Relaxed structures from a DFT study of these cases:
- a 2-atom In cluster on W(110), with half a layer of O in threefold hollows (2×1)
- a single In adatom on W(110), with half a layer of O in threefold hollows (2×1)
- a 3-atom In cluster on W(110), with half a layer of O in threefold hollows (2×1)
- a 4-atom In cluster on W(110), with half a layer of O in threefold hollows (2×1)
- a 5-atom In cluster on W(110), with half a layer of O in threefold hollows (2×1)
- a 6-atom In cluster on W(110), with half a layer of O in threefold hollows (2×1)

They can include metastable forms and reference structures, such as a clean host or a free molecule. Learned potentials proposed many of the starting structures, and made any amorphous part.

A slab (In3O8W64), relaxed in RPBE with the first 32 atoms held:
75
Lattice="10.9511 0 0 -3.6504 10.3248 0 0 0 26.4" pbc="T T F"
W 0.913 1.291 2
W 3.65 1.291 2
W 6.388 1.291 2
W 9.126 1.291 2
W 0 3.872 2
W 2.738 3.872 2
W 5.476 3.872 2
W 8.213 3.872 2
W -0.913 6.453 2
W 1.825 6.453 2
W 4.563 6.453 2
W 7.301 6.453 2
W -1.825 9.034 2
W 0.913 9.034 2
W 3.65 9.034 2
W 6.388 9.034 2
W 0 0 4.235
W 2.738 0 4.235
W 5.476 0 4.235
W 8.213 0 4.235
W -0.913 2.581 4.235
W 1.825 2.581 4.235
W 4.563 2.581 4.235
W 7.301 2.581 4.235
W -1.825 5.162 4.235
W 0.913 5.162 4.235
W 3.65 5.162 4.235
W 6.388 5.162 4.235
W -2.738 7.744 4.235
W 0 7.744 4.235
W 2.738 7.744 4.235
W 5.476 7.744 4.235
W 3.632 1.304 6.506
W 6.379 1.293 6.534
W 9.113 1.304 6.515
W -0.007 3.889 6.549
W 2.719 3.887 6.502
W 5.465 3.875 6.538
W 8.194 3.885 6.508
W -0.91 6.468 6.529
W 1.808 6.468 6.501
W 4.555 6.458 6.542
W 7.284 6.465 6.509
W 3.64 9.036 6.532
W 6.373 9.048 6.512
W 0.895 9.052 6.501
W 0.902 1.302 6.559
W -1.841 9.049 6.554
W 5.374 0.091 8.737
W 4.466 2.683 8.74
W 3.559 5.245 8.746
W 2.633 7.832 8.735
W 10.836 0.092 8.808
W 7.29 2.538 8.792
W 1.828 2.56 8.802
W 9.928 2.692 8.783
W 0.909 5.139 8.8
W 6.397 5.142 8.813
W 9.025 5.261 8.758
W -0.005 7.714 8.788
W 5.476 7.709 8.804
W 8.108 7.838 8.753
W -0.911 10.304 8.806
W 4.548 10.279 8.788
O 1.391 0.91 10.029
O 6.819 0.862 10.028
O 5.923 3.447 10.046
O 0.495 3.497 10.034
O -0.437 6.086 10.02
O 4.982 6.058 9.999
O 4.058 8.595 9.997
O -1.401 8.65 9.99
In 9.35 1.089 11.394
In 8.109 4.311 11.414
In 8.846 2.734 14.108

A slab (In3O8W64), relaxed in PBEsol with the first 32 atoms held:
75
Lattice="10.9511 0 0 -3.6504 10.3248 0 0 0 26.4" pbc="T T F"
W 0.913 1.291 2
W 3.65 1.291 2
W 6.388 1.291 2
W 9.126 1.291 2
W 0 3.872 2
W 2.738 3.872 2
W 5.476 3.872 2
W 8.213 3.872 2
W -0.913 6.453 2
W 1.825 6.453 2
W 4.563 6.453 2
W 7.301 6.453 2
W -1.825 9.034 2
W 0.913 9.034 2
W 3.65 9.034 2
W 6.388 9.034 2
W 0 0 4.235
W 2.738 0 4.235
W 5.476 0 4.235
W 8.213 0 4.235
W -0.913 2.581 4.235
W 1.825 2.581 4.235
W 4.563 2.581 4.235
W 7.301 2.581 4.235
W -1.825 5.162 4.235
W 0.913 5.162 4.235
W 3.65 5.162 4.235
W 6.388 5.162 4.235
W -2.738 7.744 4.235
W 0 7.744 4.235
W 2.738 7.744 4.235
W 5.476 7.744 4.235
W 2.719 3.888 6.448
W 8.192 3.887 6.45
W 1.808 6.469 6.447
W 0.895 9.053 6.447
W 0.901 1.304 6.497
W 3.633 1.306 6.452
W 6.378 1.292 6.473
W 9.113 1.305 6.457
W -0.007 3.892 6.487
W 5.463 3.876 6.479
W -0.909 6.472 6.467
W 4.554 6.459 6.481
W 7.284 6.467 6.453
W 3.636 9.034 6.469
W 6.373 9.047 6.457
W -1.842 9.052 6.492
W 5.38 0.092 8.634
W 4.47 2.687 8.638
W 3.566 5.245 8.641
W 9.034 5.275 8.645
W 2.639 7.832 8.627
W 8.114 7.846 8.65
W 10.842 0.101 8.697
W 7.286 2.525 8.67
W 1.83 2.555 8.69
W 9.934 2.706 8.671
W 0.911 5.138 8.686
W 6.4 5.136 8.699
W -0.005 7.713 8.675
W 5.481 7.702 8.692
W -0.908 10.302 8.692
W 4.545 10.266 8.67
O 4.992 6.053 9.85
O 4.071 8.592 9.845
O -1.392 8.653 9.841
O 1.393 0.903 9.876
O 6.827 0.862 9.877
O 5.934 3.446 9.897
O 0.499 3.496 9.88
O -0.433 6.083 9.865
In 9.324 1.116 11.116
In 8.109 4.225 11.147
In 9.165 2.82 13.627

A slab (In4O8W64), relaxed in r2SCAN+rVV10 with the first 32 atoms held:
76
Lattice="10.9511 0 0 -3.6504 10.3248 0 0 0 26.4" pbc="T T F"
W 0.913 1.291 2
W 3.65 1.291 2
W 6.388 1.291 2
W 9.126 1.291 2
W 0 3.872 2
W 2.738 3.872 2
W 5.476 3.872 2
W 8.213 3.872 2
W -0.913 6.453 2
W 1.825 6.453 2
W 4.563 6.453 2
W 7.301 6.453 2
W -1.825 9.034 2
W 0.913 9.034 2
W 3.65 9.034 2
W 6.388 9.034 2
W 0 0 4.235
W 2.738 0 4.235
W 5.476 0 4.235
W 8.213 0 4.235
W -0.913 2.581 4.235
W 1.825 2.581 4.235
W 4.563 2.581 4.235
W 7.301 2.581 4.235
W -1.825 5.162 4.235
W 0.913 5.162 4.235
W 3.65 5.162 4.235
W 6.388 5.162 4.235
W -2.738 7.744 4.235
W 0 7.744 4.235
W 2.738 7.744 4.235
W 5.476 7.744 4.235
W 0.901 1.306 6.516
W 3.635 1.309 6.465
W 6.382 1.295 6.477
W 9.114 1.308 6.462
W -0.007 3.889 6.51
W 2.722 3.888 6.469
W 5.463 3.876 6.492
W 8.198 3.889 6.461
W -0.916 6.471 6.5
W 1.807 6.465 6.46
W 4.551 6.459 6.499
W 7.286 6.468 6.462
W 0.895 9.05 6.462
W 3.643 9.036 6.478
W 6.377 9.049 6.464
W -1.832 9.057 6.497
W 2.634 7.833 8.649
W 5.367 0.096 8.653
W 10.84 0.094 8.713
W 7.288 2.515 8.69
W 1.835 2.554 8.726
W 4.471 2.671 8.669
W 9.921 2.684 8.695
W 0.92 5.128 8.724
W 6.389 5.117 8.695
W 3.558 5.255 8.672
W 9.02 5.269 8.691
W 0.003 7.706 8.72
W 5.487 7.721 8.713
W 8.109 7.85 8.674
W -0.905 10.294 8.72
W 4.556 10.269 8.669
O 1.366 0.904 9.893
O 5.943 3.447 9.922
O 0.466 3.483 9.9
O 5.032 6.032 9.915
O -0.449 6.064 9.901
O 4.112 8.6 9.928
O -1.357 8.656 9.893
O 6.87 0.845 9.953
In 9.093 1.054 11.327
In 8.1 3.95 11.278
In 7.137 6.863 11.335
In 2.381 9.31 11.512

A slab (In4O8W64), relaxed in r2SCAN+rVV10 with the first 32 atoms held:
76
Lattice="10.9511 0 0 -3.6504 10.3248 0 0 0 26.4" pbc="T T F"
W 0.913 1.291 2
W 3.65 1.291 2
W 6.388 1.291 2
W 9.126 1.291 2
W 0 3.872 2
W 2.738 3.872 2
W 5.476 3.872 2
W 8.213 3.872 2
W -0.913 6.453 2
W 1.825 6.453 2
W 4.563 6.453 2
W 7.301 6.453 2
W -1.825 9.034 2
W 0.913 9.034 2
W 3.65 9.034 2
W 6.388 9.034 2
W 0 0 4.235
W 2.738 0 4.235
W 5.476 0 4.235
W 8.213 0 4.235
W -0.913 2.581 4.235
W 1.825 2.581 4.235
W 4.563 2.581 4.235
W 7.301 2.581 4.235
W -1.825 5.162 4.235
W 0.913 5.162 4.235
W 3.65 5.162 4.235
W 6.388 5.162 4.235
W -2.738 7.744 4.235
W 0 7.744 4.235
W 2.738 7.744 4.235
W 5.476 7.744 4.235
W 0.908 1.298 6.481
W 3.636 1.309 6.459
W 6.383 1.309 6.507
W 9.11 1.308 6.464
W -0.01 3.876 6.497
W 2.723 3.888 6.462
W 5.472 3.89 6.502
W 8.197 3.886 6.464
W -0.927 6.458 6.49
W 1.814 6.468 6.463
W 4.559 6.472 6.497
W 7.285 6.468 6.463
W -1.831 9.036 6.48
W 0.9 9.049 6.464
W 3.636 9.05 6.512
W 6.372 9.051 6.463
W 10.848 0.097 8.647
W 5.364 0.11 8.691
W 1.819 2.525 8.695
W 7.308 2.553 8.72
W 4.456 2.677 8.693
W 9.95 2.672 8.671
W 0.922 5.137 8.706
W 6.394 5.127 8.72
W 9.031 5.241 8.663
W 3.546 5.267 8.675
W -0.008 7.691 8.694
W 5.48 7.703 8.718
W 2.627 7.841 8.706
W 8.105 7.843 8.66
W -0.916 10.272 8.681
W 4.573 10.298 8.726
O 6.863 0.905 9.903
O 0.469 3.455 9.916
O 5.935 3.491 9.894
O -0.488 6.025 9.876
O 5.015 6.063 9.892
O 4.121 8.645 9.896
O 1.405 0.853 9.963
O -1.341 8.603 9.958
In 3.547 1.367 11.298
In 2.521 4.282 11.34
In 1.032 8.831 11.306
In -3.18 9.307 11.495

A slab (In4O8W64), relaxed in r2SCAN+rVV10 with the first 32 atoms held:
76
Lattice="10.9511 0 0 -3.6504 10.3248 0 0 0 26.4" pbc="T T F"
W 0.913 1.291 2
W 3.65 1.291 2
W 6.388 1.291 2
W 9.126 1.291 2
W 0 3.872 2
W 2.738 3.872 2
W 5.476 3.872 2
W 8.213 3.872 2
W -0.913 6.453 2
W 1.825 6.453 2
W 4.563 6.453 2
W 7.301 6.453 2
W -1.825 9.034 2
W 0.913 9.034 2
W 3.65 9.034 2
W 6.388 9.034 2
W 0 0 4.235
W 2.738 0 4.235
W 5.476 0 4.235
W 8.213 0 4.235
W -0.913 2.581 4.235
W 1.825 2.581 4.235
W 4.563 2.581 4.235
W 7.301 2.581 4.235
W -1.825 5.162 4.235
W 0.913 5.162 4.235
W 3.65 5.162 4.235
W 6.388 5.162 4.235
W -2.738 7.744 4.235
W 0 7.744 4.235
W 2.738 7.744 4.235
W 5.476 7.744 4.235
W 0.917 1.309 6.486
W 3.635 1.305 6.462
W 6.379 1.297 6.496
W 9.112 1.307 6.459
W -0.014 3.887 6.506
W 2.723 3.889 6.462
W 5.459 3.875 6.49
W 8.204 3.884 6.464
W -0.924 6.465 6.512
W 1.807 6.467 6.464
W 4.558 6.458 6.478
W 7.291 6.465 6.463
W 0.896 9.049 6.461
W 3.647 9.044 6.479
W -1.83 9.053 6.506
W 6.373 9.054 6.458
W 5.386 0.078 8.67
W 10.849 0.1 8.675
W 1.827 2.544 8.711
W 7.314 2.538 8.716
W 4.46 2.664 8.662
W 9.937 2.676 8.668
W 0.917 5.131 8.723
W 6.381 5.105 8.682
W 3.54 5.261 8.659
W 9.011 5.265 8.726
W 0.01 7.721 8.726
W 5.467 7.688 8.671
W 2.635 7.849 8.652
W 8.105 7.851 8.7
W -0.908 10.299 8.717
W 4.569 10.288 8.712
O 1.377 0.915 9.89
O 6.818 0.894 9.871
O 5.897 3.435 9.865
O 0.417 3.475 9.871
O -0.435 6.064 9.906
O -1.348 8.654 9.904
O 5.079 6.021 9.96
O 4.152 8.611 9.961
In 7.383 6.303 11.213
In 6.215 9.363 11.229
In 3.251 6.679 11.409
In 5.597 7.363 13.545

A slab (In4O8W64), relaxed in RPBE with the first 32 atoms held:
76
Lattice="10.9511 0 0 -3.6504 10.3248 0 0 0 26.4" pbc="T T F"
W 0.913 1.291 2
W 3.65 1.291 2
W 6.388 1.291 2
W 9.126 1.291 2
W 0 3.872 2
W 2.738 3.872 2
W 5.476 3.872 2
W 8.213 3.872 2
W -0.913 6.453 2
W 1.825 6.453 2
W 4.563 6.453 2
W 7.301 6.453 2
W -1.825 9.034 2
W 0.913 9.034 2
W 3.65 9.034 2
W 6.388 9.034 2
W 0 0 4.235
W 2.738 0 4.235
W 5.476 0 4.235
W 8.213 0 4.235
W -0.913 2.581 4.235
W 1.825 2.581 4.235
W 4.563 2.581 4.235
W 7.301 2.581 4.235
W -1.825 5.162 4.235
W 0.913 5.162 4.235
W 3.65 5.162 4.235
W 6.388 5.162 4.235
W -2.738 7.744 4.235
W 0 7.744 4.235
W 2.738 7.744 4.235
W 5.476 7.744 4.235
W 3.635 1.307 6.507
W 6.383 1.295 6.53
W 9.111 1.308 6.511
W 2.721 3.886 6.506
W 5.465 3.875 6.54
W 8.197 3.888 6.511
W -0.92 6.465 6.538
W 1.809 6.469 6.505
W 4.552 6.458 6.543
W 7.284 6.466 6.51
W -1.835 9.047 6.536
W 0.896 9.05 6.508
W 3.641 9.037 6.535
W 6.375 9.05 6.508
W 0.9 1.303 6.555
W -0.007 3.885 6.551
W 4.468 2.68 8.748
W 3.552 5.26 8.746
W 5.366 0.101 8.761
W 10.844 0.096 8.786
W 7.288 2.535 8.791
W 1.825 2.554 8.804
W 9.925 2.681 8.782
W 0.913 5.133 8.804
W 6.384 5.131 8.801
W 9.019 5.266 8.773
W -0.015 7.701 8.785
W 5.477 7.723 8.793
W 2.627 7.839 8.772
W 8.108 7.857 8.755
W -0.921 10.296 8.796
W 4.549 10.285 8.778
O 1.38 0.912 10.025
O 0.471 3.486 10.025
O 5.922 3.453 10.039
O -0.448 6.047 10.029
O 5.008 6.043 10.035
O 4.091 8.614 10.016
O 6.859 0.866 10.053
O -1.329 8.642 10.064
In 8.198 4.022 11.513
In 9.269 0.988 11.569
In 7.087 7.069 11.607
In 0.91 9.232 11.554

A slab (In4O8W64), relaxed in PBEsol with the first 32 atoms held:
76
Lattice="10.9511 0 0 -3.6504 10.3248 0 0 0 26.4" pbc="T T F"
W 0.913 1.291 2
W 3.65 1.291 2
W 6.388 1.291 2
W 9.126 1.291 2
W 0 3.872 2
W 2.738 3.872 2
W 5.476 3.872 2
W 8.213 3.872 2
W -0.913 6.453 2
W 1.825 6.453 2
W 4.563 6.453 2
W 7.301 6.453 2
W -1.825 9.034 2
W 0.913 9.034 2
W 3.65 9.034 2
W 6.388 9.034 2
W 0 0 4.235
W 2.738 0 4.235
W 5.476 0 4.235
W 8.213 0 4.235
W -0.913 2.581 4.235
W 1.825 2.581 4.235
W 4.563 2.581 4.235
W 7.301 2.581 4.235
W -1.825 5.162 4.235
W 0.913 5.162 4.235
W 3.65 5.162 4.235
W 6.388 5.162 4.235
W -2.738 7.744 4.235
W 0 7.744 4.235
W 2.738 7.744 4.235
W 5.476 7.744 4.235
W 0.897 1.308 6.497
W 3.636 1.311 6.452
W 6.382 1.292 6.466
W 9.113 1.308 6.453
W -0.009 3.89 6.491
W 2.721 3.889 6.451
W 5.464 3.876 6.477
W 8.197 3.888 6.451
W -0.921 6.47 6.476
W 1.809 6.468 6.451
W 4.553 6.459 6.486
W 7.285 6.467 6.454
W 3.642 9.036 6.472
W 6.378 9.049 6.455
W -1.836 9.051 6.474
W 0.897 9.052 6.451
W 4.473 2.683 8.642
W 3.558 5.257 8.644
W 5.371 0.102 8.657
W 10.85 0.107 8.689
W 7.285 2.52 8.663
W 1.83 2.551 8.693
W 9.929 2.697 8.672
W 0.915 5.128 8.691
W 6.38 5.115 8.672
W 9.024 5.277 8.665
W -0.012 7.691 8.666
W 5.482 7.715 8.687
W 2.629 7.835 8.666
W 8.12 7.873 8.654
W -0.921 10.294 8.676
W 4.543 10.266 8.658
O 1.39 0.911 9.871
O 6.866 0.862 9.903
O 5.939 3.449 9.889
O 0.481 3.481 9.873
O -0.433 6.046 9.877
O 5.025 6.039 9.88
O -1.299 8.647 9.923
O 4.096 8.602 9.861
In 9.202 1.078 11.249
In 8.199 3.937 11.221
In 0.83 9.235 11.241
In 7.294 6.845 11.27

A slab (In4O8W64), relaxed in RPBE with the first 32 atoms held:
76
Lattice="10.9511 0 0 -3.6504 10.3248 0 0 0 26.4" pbc="T T F"
W 0.913 1.291 2
W 3.65 1.291 2
W 6.388 1.291 2
W 9.126 1.291 2
W 0 3.872 2
W 2.738 3.872 2
W 5.476 3.872 2
W 8.213 3.872 2
W -0.913 6.453 2
W 1.825 6.453 2
W 4.563 6.453 2
W 7.301 6.453 2
W -1.825 9.034 2
W 0.913 9.034 2
W 3.65 9.034 2
W 6.388 9.034 2
W 0 0 4.235
W 2.738 0 4.235
W 5.476 0 4.235
W 8.213 0 4.235
W -0.913 2.581 4.235
W 1.825 2.581 4.235
W 4.563 2.581 4.235
W 7.301 2.581 4.235
W -1.825 5.162 4.235
W 0.913 5.162 4.235
W 3.65 5.162 4.235
W 6.388 5.162 4.235
W -2.738 7.744 4.235
W 0 7.744 4.235
W 2.738 7.744 4.235
W 5.476 7.744 4.235
W 0.915 1.304 6.532
W 3.632 1.305 6.504
W 6.38 1.295 6.542
W 9.111 1.306 6.504
W 2.721 3.889 6.504
W 5.46 3.875 6.538
W 8.2 3.884 6.509
W 1.806 6.466 6.509
W 4.559 6.457 6.524
W 7.289 6.465 6.513
W 0.896 9.049 6.504
W 3.648 9.041 6.525
W 6.373 9.053 6.507
W -0.014 3.885 6.553
W -0.924 6.463 6.559
W -1.829 9.049 6.553
W 5.378 0.084 8.749
W 4.455 2.67 8.743
W 9.931 2.677 8.749
W 3.536 5.264 8.745
W 2.631 7.849 8.739
W 10.844 0.097 8.767
W 1.816 2.549 8.794
W 7.301 2.546 8.801
W 0.904 5.136 8.813
W 6.374 5.118 8.781
W 9.008 5.264 8.811
W 0.001 7.726 8.811
W 5.464 7.7 8.777
W 8.103 7.848 8.79
W -0.918 10.303 8.803
W 4.559 10.293 8.802
O 1.381 0.922 10.02
O 6.812 0.898 9.998
O 5.889 3.436 9.996
O 0.416 3.47 10
O -0.439 6.071 10.038
O -1.341 8.659 10.036
O 5.06 6.024 10.079
O 4.135 8.62 10.081
In 7.414 6.274 11.438
In 6.216 9.442 11.448
In 3.126 6.639 11.605
In 5.572 7.397 13.913

A slab (In4O8W64), relaxed in PBEsol with the first 32 atoms held:
76
Lattice="10.9511 0 0 -3.6504 10.3248 0 0 0 26.4" pbc="T T F"
W 0.913 1.291 2
W 3.65 1.291 2
W 6.388 1.291 2
W 9.126 1.291 2
W 0 3.872 2
W 2.738 3.872 2
W 5.476 3.872 2
W 8.213 3.872 2
W -0.913 6.453 2
W 1.825 6.453 2
W 4.563 6.453 2
W 7.301 6.453 2
W -1.825 9.034 2
W 0.913 9.034 2
W 3.65 9.034 2
W 6.388 9.034 2
W 0 0 4.235
W 2.738 0 4.235
W 5.476 0 4.235
W 8.213 0 4.235
W -0.913 2.581 4.235
W 1.825 2.581 4.235
W 4.563 2.581 4.235
W 7.301 2.581 4.235
W -1.825 5.162 4.235
W 0.913 5.162 4.235
W 3.65 5.162 4.235
W 6.388 5.162 4.235
W -2.738 7.744 4.235
W 0 7.744 4.235
W 2.738 7.744 4.235
W 5.476 7.744 4.235
W 9.112 1.308 6.449
W 0.896 9.049 6.449
W 6.373 9.056 6.448
W 0.916 1.31 6.471
W 3.634 1.305 6.45
W 6.378 1.297 6.482
W -0.015 3.888 6.492
W 2.722 3.889 6.451
W 5.458 3.875 6.476
W 8.203 3.884 6.453
W -0.924 6.466 6.498
W 1.807 6.467 6.453
W 4.557 6.458 6.462
W 7.291 6.466 6.453
W 3.646 9.044 6.465
W -1.83 9.053 6.492
W 5.387 0.084 8.646
W 4.462 2.671 8.638
W 9.939 2.686 8.647
W 3.541 5.266 8.637
W 5.458 7.691 8.647
W 2.635 7.854 8.632
W 10.852 0.11 8.656
W 1.819 2.547 8.681
W 7.306 2.542 8.688
W 0.909 5.134 8.7
W 6.372 5.107 8.658
W 9.012 5.274 8.703
W 0.002 7.724 8.699
W 8.108 7.86 8.68
W -0.916 10.302 8.69
W 4.561 10.292 8.686
O 6.822 0.898 9.846
O 5.903 3.433 9.843
O 0.427 3.474 9.85
O 1.386 0.919 9.867
O 5.078 6.024 9.93
O -0.433 6.067 9.883
O 4.151 8.62 9.931
O -1.339 8.657 9.88
In 7.39 6.308 11.18
In 6.225 9.361 11.198
In 3.245 6.683 11.382
In 5.593 7.36 13.5

A slab (In5O8W64), relaxed in r2SCAN+rVV10 with the first 32 atoms held:
77
Lattice="10.9511 0 0 -3.6504 10.3248 0 0 0 26.4" pbc="T T F"
W 0.913 1.291 2
W 3.65 1.291 2
W 6.388 1.291 2
W 9.126 1.291 2
W 0 3.872 2
W 2.738 3.872 2
W 5.476 3.872 2
W 8.213 3.872 2
W -0.913 6.453 2
W 1.825 6.453 2
W 4.563 6.453 2
W 7.301 6.453 2
W -1.825 9.034 2
W 0.913 9.034 2
W 3.65 9.034 2
W 6.388 9.034 2
W 0 0 4.235
W 2.738 0 4.235
W 5.476 0 4.235
W 8.213 0 4.235
W -0.913 2.581 4.235
W 1.825 2.581 4.235
W 4.563 2.581 4.235
W 7.301 2.581 4.235
W -1.825 5.162 4.235
W 0.913 5.162 4.235
W 3.65 5.162 4.235
W 6.388 5.162 4.235
W -2.738 7.744 4.235
W 0 7.744 4.235
W 2.738 7.744 4.235
W 5.476 7.744 4.235
W 0.902 1.296 6.505
W 3.637 1.306 6.467
W 6.378 1.303 6.487
W 9.111 1.304 6.465
W -0.008 3.879 6.485
W 2.729 3.888 6.463
W 5.47 3.887 6.493
W 8.2 3.892 6.465
W -0.916 6.457 6.478
W 1.814 6.468 6.464
W 4.551 6.466 6.511
W 7.288 6.472 6.464
W -1.84 9.042 6.495
W 3.64 9.045 6.493
W 0.899 9.052 6.462
W 6.377 9.052 6.469
W 5.375 0.11 8.695
W 10.844 0.1 8.713
W 7.298 2.524 8.695
W 1.833 2.555 8.704
W 4.474 2.696 8.679
W 9.937 2.673 8.681
W 0.9 5.099 8.681
W 6.397 5.129 8.703
W 3.546 5.251 8.714
W 9.028 5.279 8.682
W -0.005 7.683 8.684
W 5.492 7.702 8.723
W 2.627 7.85 8.684
W 8.127 7.839 8.667
W -0.907 10.281 8.695
W 4.555 10.265 8.688
O 1.417 0.875 9.934
O 6.901 0.869 9.949
O 0.463 3.442 9.9
O 5.994 3.477 9.943
O -0.415 6.029 9.936
O 5.027 6.059 9.889
O -1.352 8.612 9.92
O 4.114 8.6 9.897
In 9.133 1.232 11.272
In 3.489 1.728 11.33
In 8.075 4.208 11.297
In 1.808 6.26 11.307
In 0.807 9.142 11.27

A slab (In5O8W64), relaxed in r2SCAN+rVV10 with the first 32 atoms held:
77
Lattice="10.9511 0 0 -3.6504 10.3248 0 0 0 26.4" pbc="T T F"
W 0.913 1.291 2
W 3.65 1.291 2
W 6.388 1.291 2
W 9.126 1.291 2
W 0 3.872 2
W 2.738 3.872 2
W 5.476 3.872 2
W 8.213 3.872 2
W -0.913 6.453 2
W 1.825 6.453 2
W 4.563 6.453 2
W 7.301 6.453 2
W -1.825 9.034 2
W 0.913 9.034 2
W 3.65 9.034 2
W 6.388 9.034 2
W 0 0 4.235
W 2.738 0 4.235
W 5.476 0 4.235
W 8.213 0 4.235
W -0.913 2.581 4.235
W 1.825 2.581 4.235
W 4.563 2.581 4.235
W 7.301 2.581 4.235
W -1.825 5.162 4.235
W 0.913 5.162 4.235
W 3.65 5.162 4.235
W 6.388 5.162 4.235
W -2.738 7.744 4.235
W 0 7.744 4.235
W 2.738 7.744 4.235
W 5.476 7.744 4.235
W 0.904 1.302 6.489
W 3.638 1.305 6.465
W 6.377 1.299 6.499
W 9.113 1.308 6.465
W -0.009 3.886 6.485
W 2.724 3.887 6.467
W 5.462 3.875 6.497
W 8.203 3.889 6.467
W -0.927 6.463 6.511
W 1.812 6.473 6.467
W 4.555 6.46 6.486
W 7.289 6.469 6.463
W -1.832 9.05 6.503
W 3.648 9.041 6.481
W 0.898 9.051 6.465
W 6.374 9.051 6.461
W 5.388 0.094 8.672
W 10.849 0.1 8.69
W 1.819 2.521 8.689
W 7.314 2.554 8.709
W 4.453 2.669 8.701
W 9.941 2.698 8.675
W 0.909 5.106 8.698
W 6.378 5.105 8.686
W 3.542 5.262 8.693
W 9.025 5.266 8.709
W 0.01 7.718 8.713
W 5.469 7.683 8.687
W 8.107 7.85 8.693
W 2.643 7.858 8.675
W -0.901 10.287 8.718
W 4.56 10.273 8.688
O 1.372 0.867 9.896
O 6.86 0.88 9.911
O 5.931 3.443 9.892
O 0.507 3.458 9.946
O -0.405 6.049 9.936
O 5.054 6.022 9.941
O -1.349 8.642 9.899
O 4.164 8.622 9.945
In 8.992 1.72 11.324
In 2.687 3.801 11.289
In 7.324 6.267 11.311
In 1.769 6.785 11.285
In 6.251 9.129 11.281

A slab (In5O8W64), relaxed in r2SCAN+rVV10 with the first 32 atoms held:
77
Lattice="10.9511 0 0 -3.6504 10.3248 0 0 0 26.4" pbc="T T F"
W 0.913 1.291 2
W 3.65 1.291 2
W 6.388 1.291 2
W 9.126 1.291 2
W 0 3.872 2
W 2.738 3.872 2
W 5.476 3.872 2
W 8.213 3.872 2
W -0.913 6.453 2
W 1.825 6.453 2
W 4.563 6.453 2
W 7.301 6.453 2
W -1.825 9.034 2
W 0.913 9.034 2
W 3.65 9.034 2
W 6.388 9.034 2
W 0 0 4.235
W 2.738 0 4.235
W 5.476 0 4.235
W 8.213 0 4.235
W -0.913 2.581 4.235
W 1.825 2.581 4.235
W 4.563 2.581 4.235
W 7.301 2.581 4.235
W -1.825 5.162 4.235
W 0.913 5.162 4.235
W 3.65 5.162 4.235
W 6.388 5.162 4.235
W -2.738 7.744 4.235
W 0 7.744 4.235
W 2.738 7.744 4.235
W 5.476 7.744 4.235
W 0.906 1.31 6.5
W 3.636 1.31 6.462
W 6.37 1.293 6.486
W 9.117 1.303 6.46
W -0.012 3.887 6.513
W 2.721 3.888 6.465
W 5.471 3.875 6.474
W 8.205 3.886 6.463
W -0.918 6.471 6.515
W 1.81 6.469 6.466
W 4.561 6.463 6.476
W 7.289 6.473 6.459
W 0.896 9.048 6.463
W 3.641 9.036 6.495
W -1.824 9.057 6.496
W 6.376 9.052 6.46
W 5.384 0.08 8.66
W 10.848 0.108 8.673
W 1.826 2.542 8.722
W 7.288 2.518 8.675
W 4.452 2.679 8.657
W 9.924 2.689 8.722
W 0.922 5.136 8.732
W 6.372 5.103 8.662
W 3.544 5.256 8.654
W 9.015 5.275 8.712
W 0.007 7.717 8.721
W 5.474 7.689 8.698
W 2.65 7.832 8.672
W 8.109 7.845 8.692
W -0.913 10.288 8.716
W 4.576 10.294 8.701
O 1.356 0.895 9.893
O 6.821 0.851 9.875
O 0.479 3.481 9.909
O -0.423 6.071 9.914
O 4.118 8.609 9.919
O -1.35 8.66 9.901
O 5.992 3.437 9.953
O 5.061 6.016 9.954
In 8.345 3.574 11.242
In 7.232 6.57 11.215
In 4.146 4.062 11.398
In 6.114 9.5 11.361
In 6.499 4.634 13.553

A slab (In5O8W64), relaxed in r2SCAN+rVV10 with the first 32 atoms held:
77
Lattice="10.9511 0 0 -3.6504 10.3248 0 0 0 26.4" pbc="T T F"
W 0.913 1.291 2
W 3.65 1.291 2
W 6.388 1.291 2
W 9.126 1.291 2
W 0 3.872 2
W 2.738 3.872 2
W 5.476 3.872 2
W 8.213 3.872 2
W -0.913 6.453 2
W 1.825 6.453 2
W 4.563 6.453 2
W 7.301 6.453 2
W -1.825 9.034 2
W 0.913 9.034 2
W 3.65 9.034 2
W 6.388 9.034 2
W 0 0 4.235
W 2.738 0 4.235
W 5.476 0 4.235
W 8.213 0 4.235
W -0.913 2.581 4.235
W 1.825 2.581 4.235
W 4.563 2.581 4.235
W 7.301 2.581 4.235
W -1.825 5.162 4.235
W 0.913 5.162 4.235
W 3.65 5.162 4.235
W 6.388 5.162 4.235
W -2.738 7.744 4.235
W 0 7.744 4.235
W 2.738 7.744 4.235
W 5.476 7.744 4.235
W 0.903 1.293 6.486
W 3.641 1.308 6.465
W 6.379 1.301 6.51
W 9.109 1.302 6.462
W -0.016 3.878 6.495
W 2.717 3.886 6.458
W 5.467 3.887 6.486
W 8.199 3.888 6.459
W -0.922 6.462 6.504
W 1.812 6.465 6.462
W 4.563 6.466 6.479
W 7.288 6.474 6.462
W -1.823 9.044 6.475
W 0.903 9.049 6.468
W 3.639 9.048 6.505
W 6.375 9.05 6.464
W 5.367 0.089 8.723
W 10.86 0.094 8.656
W 1.818 2.523 8.689
W 7.321 2.547 8.714
W 4.444 2.692 8.67
W 9.939 2.683 8.661
W 0.936 5.136 8.72
W 6.369 5.099 8.662
W 9.027 5.25 8.708
W 3.554 5.27 8.668
W 0.015 7.699 8.717
W 5.472 7.701 8.719
W 2.645 7.839 8.668
W 8.11 7.841 8.682
W -0.923 10.253 8.69
W 4.576 10.29 8.723
O 1.363 0.861 9.896
O 6.863 0.895 9.896
O 0.447 3.431 9.92
O -0.456 6.045 9.893
O -1.336 8.613 9.897
O 4.084 8.647 9.876
O 5.986 3.456 9.961
O 5.075 6.036 9.963
In 7.341 6.608 11.139
In 3.832 1.206 11.175
In 2.529 4.236 11.198
In 5.677 4.325 12.071
In 3.501 2.864 13.699
